Calculations on the surface reaction cyclo[CH(O)CHCH2CHCHCH](ads) → cyclo[CCH(O)CHCHCHCH2](ads) + H(ads) on Rh(211) with harmonic transition-state theory on rev-vdW-DF2 (remark: this method missed its lab check on barriers) yield a decadic logarithm of the forward rate coefficient in s⁻¹ at 200 °C of 9.4, a decadic logarithm of the forward rate coefficient in s⁻¹ at 300 °C of 10.0, a decadic logarithm of the forward rate coefficient in s⁻¹ at 400 °C of 10.4 and a log10 of the reverse reaction rate per site in s⁻¹ at unit coverages and 300 °C of 6.1.